Relaxed structures from a DFT study of these cases:
- a regular As-As bond with added NH near the interface of Al2O3 on As-terminated In0.5Ga0.5As(001)
- a regular As-As bond near the interface of Al2O3 on As-terminated In0.5Ga0.5As(001)

They can include metastable forms and reference structures, such as a clean host or a free molecule. Learned potentials proposed many of the starting structures, and made any amorphous part.

A periodic cell (Al58As56Ga24H5In24NO81), relaxed in HSE06:
249
Lattice="11.849 0 0 0 11.7451 0 -0.5169 -0.4714 31.2563" pbc="T T T"
As 0.933 0.702 0.241
As 7.977 2.096 0.236
As 4.161 4.691 0.185
As 8.129 7.717 0.278
As 10.648 4.768 0.376
H 5.261 5.716 0.409
As 0.65 6.443 0.481
As 3.482 9.305 0.633
As 9.615 9.661 0.649
In 11.811 2.716 1.57
In 5.808 8.69 1.551
Ga 2.667 11.424 1.6
Ga 8.543 -0.027 1.733
In 5.733 2.888 1.658
Ga 9.016 5.871 1.843
Ga 2.628 5.672 1.879
In 11.704 8.549 1.873
As 4.138 1.245 2.995
As 10.107 1.331 3.108
As 7.397 4.348 3.095
As 4.209 7.136 3.16
As 7.28 10.122 3.2
As 1.438 4.065 3.285
As 1.409 10.067 3.284
As 10.162 7.21 3.493
Ga 8.704 2.763 4.569
In 5.677 11.599 4.629
Ga 2.873 2.652 4.654
In 5.734 5.649 4.666
Ga 2.826 8.572 4.656
Ga 8.678 8.669 4.749
In 11.606 11.541 4.651
In 11.74 5.579 4.768
As 1.456 1.201 6.101
As 7.35 1.278 6.069
As 4.214 4.114 6.139
As 10.061 4.143 6.146
As 7.33 7.122 6.139
As 4.155 10.075 6.125
As 1.486 7.105 6.153
As 10.081 10.082 6.183
In 5.798 2.681 7.637
In 11.714 2.676 7.565
Ga 2.837 5.607 7.57
Ga 8.715 5.646 7.604
In 5.753 8.599 7.588
In 11.702 8.562 7.61
Ga 2.788 11.497 7.621
Ga 8.701 11.551 7.572
As 10.118 1.206 9.023
As 1.458 4.157 9.023
As 4.204 7.065 9.023
As 7.367 10.051 9.035
As 4.191 1.203 9.094
As 7.375 4.168 9.101
As 10.101 7.09 9.086
As 1.445 10.015 9.103
Ga 2.821 2.717 10.513
Ga 8.781 2.657 10.494
In -0.147 5.574 10.523
Ga 2.853 8.497 10.501
Ga 8.71 8.583 10.527
In 11.668 11.49 10.543
In 5.752 5.632 10.56
In 5.792 11.457 10.555
As 1.427 1.267 11.946
As 7.443 1.18 11.971
As 10.151 4.052 11.987
As 1.512 6.999 11.955
As 7.346 7.104 12.01
As 4.245 9.914 11.983
As 10.07 10.033 12.023
As 4.184 4.145 12.051
Ga 2.839 11.478 13.249
Ga 8.723 5.535 13.338
In -0.108 8.493 13.311
In 5.867 2.652 13.412
In -0.112 2.651 13.571
Ga 2.803 5.583 13.567
In 5.801 8.51 13.619
Ga 8.75 11.522 13.562
As 4.246 1.1 14.716
As 10.209 6.908 14.68
As 1.403 10.11 14.654
As 7.411 4.132 14.9
As 10.177 1.202 15.128
As 1.465 4.07 15.13
As 4.117 7.06 15.087
As 7.43 10.035 15.052
Ga 9.024 8.422 16.165
Ga 2.755 8.835 16.226
Ga 2.935 2.38 16.327
In 5.618 11.437 16.436
Ga 8.785 2.794 16.482
In 5.723 5.454 16.469
In 11.575 5.572 16.474
In -0.11 11.258 16.467
As 0.763 7.811 17.429
As 7.596 6.948 17.477
H 8.418 0.245 17.821
As 2.063 0.445 17.768
As 7.323 1.293 17.797
As 4.548 3.432 17.807
H 6.454 9.039 17.805
As 10.685 9.288 17.843
As 3.723 10.331 17.941
As 10.001 4.381 18.221
N 6.395 8.137 18.256
H 1.176 7.599 18.871
Al 2.974 4.043 19.429
O 1.362 4.715 19.748
O 9.602 -0.253 19.776
Al -0.166 3.719 19.848
Al 8.469 5.922 19.754
O 0.031 1.922 19.934
O 6.706 6.078 19.986
Al 6.721 8.009 20.024
Al 1.616 1.043 20.112
Al 7.467 1.818 20.223
O 4.539 0.467 20.34
O 6.82 9.776 20.323
Al 10.405 1.053 20.508
O 9.154 2.352 20.525
O 2.72 2.526 20.524
O 8.659 7.633 20.453
O 3.749 5.247 20.569
Al 8.292 10.741 20.576
Al 4.489 2.106 20.683
O 6.107 2.885 20.701
Al 5.631 11.004 20.834
Al 2.054 5.902 21.045
Al 5.338 5.912 21.012
O 7.156 0.29 21.073
O 5.293 7.672 21.229
O 1.18 -0.113 21.312
O 2.538 7.576 21.432
O 8.695 5.045 21.465
O 11.146 3.875 21.569
O 0.32 6.425 21.629
Al 9.775 8.307 21.681
O -0.356 8.942 21.88
O 9.089 9.935 21.928
Al 9.31 3.432 21.957
Al 3.965 8.482 22.096
O 4.636 10.186 22.104
O 10.534 0.752 22.287
O 4.367 2.769 22.447
Al 1.008 7.884 22.425
Al 0.622 10.437 22.393
Al 6.15 3.406 22.453
O 1.95 4.827 22.51
O 6.184 5.209 22.466
O 7.777 2.645 22.634
Al 0.147 5.01 22.634
Al 2.708 3.302 22.825
Al 7.92 5.942 22.832
O 9.236 7.215 23.005
O 1.932 9.431 23.032
Al 11.399 1.911 23.318
O 1.234 2.491 23.32
Al 9.718 10.883 23.263
O 10.084 3.062 23.632
Al 4.744 11.075 23.661
O 5.866 0.835 23.752
O 4.017 7.801 23.775
O 11.394 10.748 23.859
O 8.454 0.076 24.034
Al 7.466 1.548 23.992
O 1.16 7.38 24.135
O 3.518 0.61 24.177
O 6.083 3.236 24.306
O 8.309 4.913 24.319
O 11.421 5.21 24.326
O 7.037 7.063 24.282
O 6.088 10.099 24.413
Al 4.633 2.025 24.469
O 8.998 9.472 24.549
O 3.212 3.367 24.634
Al 8.751 7.741 24.642
Al 2.526 8.632 24.608
Al 5.333 7.25 24.8
Al 9.923 4.335 24.873
O 3.718 10.046 24.897
O -0.049 1.45 24.997
Al 6.649 4.762 25.037
Al 7.682 10.506 24.985
Al 1.499 2.435 25.226
O 5.05 5.548 25.272
Al 0.767 6.141 25.349
Al -0.146 -0.23 25.415
Al 2.994 -0.224 25.719
O 7.882 1.741 25.788
Al 3.562 4.684 25.833
O 2.43 5.962 25.958
O 9.544 7.03 25.98
Al 5.289 9.911 26.033
O 1.335 10.802 25.965
O 0.973 3.734 26.249
O 2.432 1.371 26.319
O 4.926 2.06 26.282
O 5.292 8.153 26.331
O 9.842 3.508 26.428
O 2.191 8.492 26.354
O 10.309 0.104 26.494
Al 9.504 1.726 26.591
O 7.085 10.301 26.622
Al 6.552 2.443 26.732
O 6.815 4.204 26.697
O 0.262 6.754 26.946
O 4.399 11.191 26.906
Al 10.552 7.612 27.265
O 11.124 9.307 27.291
Al 1.111 9.609 27.375
O 3.473 3.913 27.468
Al 2.121 7.034 27.5
Al 3.49 2.096 27.561
Al 1.111 3.709 27.986
Al 10.613 10.886 28.004
Al 5.192 7.674 28.059
Al 9.684 3.764 28.29
Al 6.754 4.919 28.308
O 3.821 6.583 28.26
Al 7.677 10.073 28.28
O 9.366 1.99 28.358
O 6.892 2.102 28.399
O 6.58 6.648 28.427
O 8.395 8.523 28.405
O 0.455 11.181 28.392
O 1.843 2.182 28.649
O 11.346 4.16 28.657
O 8.454 4.968 28.74
O 1.677 5.351 28.709
O 1.761 8.502 28.686
O 9.035 11.174 28.723
Al 4.745 11.288 28.666
O 4.702 9.217 28.786
O 4.451 1.402 28.919
O 10.32 6.813 28.855
Al 3.615 4.946 28.983
O 6.537 11.239 29.021
Al 8.425 6.909 29.109
Al 7.984 0.872 29.185
O 5.428 4.167 29.185
O 2.979 11.09 29.217
Al -0.095 5.787 29.316
Al 1.547 0.504 29.373
Al 3.062 9.322 29.597
Al 5.676 2.43 29.685
H 9.512 9.394 30.474

A periodic cell (Al58As56Ga24H4In24O81), relaxed in r2SCAN:
247
Lattice="11.849 0 0 0 11.7451 0 -0.5169 -0.4714 31.2563" pbc="T T T"
As 0.97 0.708 0.223
As 7.958 2.071 0.223
As 4.142 4.669 0.173
As 8.134 7.699 0.257
As 10.634 4.741 0.38
H 5.247 5.687 0.413
As 0.645 6.424 0.475
As 3.499 9.31 0.613
As 9.619 9.653 0.655
In 11.806 2.691 1.585
In 5.805 8.666 1.572
Ga 2.665 11.403 1.615
In 5.728 2.875 1.682
Ga 8.535 11.694 1.755
Ga 2.62 5.641 1.889
Ga 9.014 5.855 1.853
In 11.697 8.521 1.903
As 4.127 1.223 3.034
As 10.097 1.306 3.136
As 7.397 4.335 3.13
As 4.194 7.11 3.185
As 7.279 10.091 3.237
As 1.433 4.041 3.313
As 1.41 10.047 3.313
As 10.142 7.184 3.529
Ga 8.696 2.736 4.608
Ga 2.859 2.631 4.698
In 5.72 5.629 4.71
Ga 2.82 8.544 4.696
In 11.598 11.516 4.694
In 5.669 11.567 4.673
In 11.728 5.549 4.81
Ga 8.662 8.636 4.805
As 7.347 1.246 6.12
As 1.444 1.181 6.16
As 4.197 4.093 6.194
As 10.047 4.109 6.198
As 1.482 7.074 6.202
As 7.31 7.093 6.214
As 4.147 10.035 6.181
As 10.065 10.057 6.235
In 11.693 2.648 7.647
Ga 2.82 5.576 7.642
Ga 8.69 11.52 7.641
In 5.782 2.647 7.688
Ga 8.697 5.599 7.669
In 11.689 8.529 7.66
In 5.73 8.564 7.691
Ga 2.775 11.458 7.671
As 4.175 1.161 9.147
As 10.093 1.172 9.116
As 1.449 4.124 9.114
As 4.156 7.031 9.134
As 10.091 7.047 9.139
As 7.366 10.027 9.127
As 7.363 4.112 9.179
As 1.425 9.988 9.163
Ga 2.803 2.646 10.587
Ga 8.751 2.602 10.611
In -0.16 5.557 10.612
In 5.731 5.571 10.642
Ga 2.787 8.474 10.608
Ga 8.717 8.531 10.598
In 5.788 11.454 10.648
In 11.663 11.457 10.634
As 4.197 9.918 12.046
As 7.431 1.131 12.141
As 1.425 1.208 12.067
As 10.145 4.013 12.075
As 4.162 4.053 12.121
As 1.42 7.017 12.109
As 7.351 7.056 12.058
As 10.084 9.976 12.12
Ga 8.743 5.511 13.414
Ga 2.832 11.44 13.416
In 5.813 2.589 13.589
Ga 2.762 5.51 13.575
In -0.158 8.52 13.589
In 5.777 8.502 13.61
In -0.139 2.593 13.677
Ga 8.744 11.375 13.694
As 4.209 1.04 14.931
As 9.981 6.986 14.912
As 1.512 10.039 14.933
As 7.386 4.169 14.986
As 4.169 6.934 15.013
As 10.153 1.113 15.233
As 1.423 4.103 15.18
As 7.371 9.9 15.204
Ga 2.954 8.584 16.349
Ga 8.114 7.753 16.417
Ga 2.923 2.514 16.46
Ga 8.709 2.75 16.485
In 11.493 5.599 16.484
In 6.008 5.825 16.582
In 5.549 11.234 16.618
In 0.105 11.478 16.662
As 1.013 7.619 17.564
H 8.353 0.214 17.799
As 7.25 1.257 17.781
As 4.641 3.636 17.82
As 2.23 0.632 17.875
As 9.856 4.45 18.21
As 4.338 9.473 18.174
As 9.322 8.795 18.489
As -0.256 9.485 18.524
H 1.634 7.168 18.87
Al 2.966 4.074 19.396
Al 5.987 8.205 19.51
O 9.711 -0.163 19.655
O 1.337 4.742 19.718
O 6.777 6.465 19.75
Al -0.232 3.829 19.823
Al 8.537 5.932 19.825
O -0.002 2.056 19.975
Al 1.578 1.172 20.117
O 9.414 7.482 20.084
O 6.789 9.669 20.09
Al 7.477 1.753 20.179
Al 8.405 10.577 20.242
O 4.633 0.516 20.296
Al 10.395 1.136 20.477
O 9.12 2.398 20.501
O 3.752 5.298 20.512
Al 4.525 2.152 20.628
O 2.719 2.62 20.637
O 6.17 2.887 20.669
Al 5.683 10.979 20.717
O 7.27 0.148 20.918
Al 5.365 5.993 20.859
Al 2.038 5.944 20.994
O 5.083 7.72 21.025
O 1.224 0.012 21.349
O 8.599 5.091 21.432
O 2.494 7.607 21.392
O 11.059 4.011 21.527
O 0.282 6.491 21.633
Al 9.993 8.291 21.587
O 9.17 9.883 21.73
Al 9.287 3.474 21.931
O -0.242 9.022 21.901
O 4.697 10.21 22.041
Al 3.877 8.568 22.054
O 10.506 0.795 22.24
O 6.182 5.288 22.295
O 4.409 2.803 22.414
Al 6.16 3.463 22.401
Al 1.046 7.914 22.427
Al 0.733 10.502 22.387
O 1.931 4.856 22.45
O 7.787 2.698 22.629
Al 0.135 5.055 22.61
Al 2.688 3.289 22.653
Al 7.867 6.011 22.826
O 9.241 7.244 22.856
O 2.062 9.465 22.982
Al 9.744 10.906 23.082
Al 11.387 1.914 23.305
O 1.21 2.524 23.264
O 10.092 3.104 23.604
Al 4.799 11.116 23.587
O 5.897 0.882 23.687
O 4.053 7.821 23.717
O 11.426 10.813 23.783
O 8.502 0.095 23.935
Al 7.505 1.551 23.938
O 3.542 0.633 24.11
O 1.191 7.444 24.138
O 6.068 3.312 24.249
O 7.07 7.163 24.156
O 8.296 4.969 24.299
O 11.425 5.261 24.303
Al 4.639 2.077 24.38
O 9.064 9.507 24.417
O 6.145 10.147 24.356
Al 8.81 7.791 24.526
O 3.206 3.396 24.565
Al 2.595 8.661 24.6
Al 5.379 7.293 24.74
Al 9.931 4.379 24.847
O 3.778 10.075 24.853
Al 7.755 10.531 24.91
O -0.05 1.487 24.99
Al 6.672 4.738 25.073
Al 1.523 2.483 25.166
O 5.11 5.594 25.251
Al 0.798 6.16 25.321
Al -0.136 -0.212 25.363
Al 3.027 -0.196 25.66
O 7.9 1.743 25.741
Al 3.596 4.705 25.767
O 2.468 5.989 25.917
O 9.582 7.074 25.884
O 1.36 10.812 25.901
Al 5.349 9.953 25.974
O 4.947 2.073 26.215
O 0.98 3.773 26.209
O 2.448 1.396 26.262
O 5.348 8.189 26.282
O 2.267 8.525 26.349
O 9.845 3.537 26.396
O 10.313 0.099 26.451
Al 9.535 1.738 26.542
O 7.166 10.327 26.558
Al 6.568 2.404 26.72
O 6.838 4.171 26.708
O 0.292 6.784 26.909
O 4.439 11.214 26.864
Al 10.569 7.631 27.214
O 11.155 9.323 27.252
Al 1.148 9.635 27.341
O 3.51 3.934 27.415
Al 3.515 2.115 27.503
Al 2.15 7.052 27.475
Al 1.117 3.723 27.948
Al 5.219 7.69 28.011
Al 10.641 10.902 27.969
O 3.848 6.596 28.229
Al 7.72 10.077 28.229
O 9.387 1.992 28.315
Al 9.698 3.769 28.26
Al 6.767 4.915 28.308
O 0.486 11.211 28.346
O 6.908 2.09 28.39
O 6.602 6.65 28.386
O 8.428 8.518 28.35
O 1.862 2.201 28.606
O 11.359 4.171 28.638
Al 4.765 11.286 28.628
O 8.473 4.971 28.728
O 1.696 5.365 28.675
O 1.769 8.513 28.669
O 9.071 11.172 28.713
O 10.341 6.817 28.807
O 4.717 9.226 28.754
O 4.464 1.409 28.869
Al 3.634 4.953 28.949
O 6.564 11.231 28.97
Al 8.447 6.911 29.08
Al 8.008 0.864 29.169
O 5.436 4.167 29.18
O 2.996 11.096 29.184
Al 1.575 0.524 29.342
Al -0.075 5.8 29.297
Al 3.08 9.327 29.576
Al 5.68 2.422 29.676
H 9.533 9.398 30.484
